r2SCAN gives ZrTi3NbN5 [I4mm] an enthalpy of formation of -1.78 eV/atom.